DFT results

r2SCAN meta-GGA gives Mn2Al5Cd7 [C2] (remark: doubtful: the cells may differ in a second way, such as a distortion that only some of them made, so their differences needn't come from the stated change) a mean interatomic distance between aluminum and its 11 nearest neighbouring atoms of 2.946 Å and a mean interatomic distance between cadmium and its 11 nearest neighbouring atoms of 3.048 Å.